Ba2La3ZnS4 [I4/mmm] by r2SCAN -> ΔE_f -1.91 eV atom⁻¹
LiMg8Zn8Si16P31 [P1, #1] by LAK -> ΔE_f -0.44 eV atom⁻¹